Computed values

Hf₄Sn₂SiGeO₁₆ [P-4m2], +1.6% uniaxial strain along [110], other dimensions held by DFT-PBEsol → calculated Eg 3.17 eV
GeSnSe4, sheet, +2.4% biaxial strain in its plane by DFT-PBE → calculated Eg 0.36 eV
InGaAl₂N₄ [Pm] by DFT-PBEsol → calculated Eg 1.53 eV
BaAl₂ZrO₆ [I-42m] by HSE06@PBE → calculated Eg 4.75 eV
ilmenite-type ZnSiO3 [R-3] by vdW-DF2 → calculated Eg 3.35 eV
TiSn₃Se₈ [P2/m], +0.75% biaxial strain in the (100) plane by vdW-DF2 (remark: doubtful: it relaxed to a cell whose proportions differ from the given one's by over 8%) → calculated Eg 0.00 eV
Hf3ZrS8 [C2/m] by rVV10 → calculated Eg 0.79 eV
Mo2NbN3 [P-6], on the lattice of Ta2NbN3 by DFT-r2SCAN → calculated Eg 0.00 eV